In3PAsSb in P3m1, arsenic-site sulfur (S(As)) (site 2 of 2), dopant: S, 25%
functional: PBEsol
a-axis length: 4.391 Å
length of lattice vector c: 21.13 Å
average nearest-neighbor distance at the 4-coordinate dopant site: 2.627 Å
relative change in mean atomic volume: 0.268 %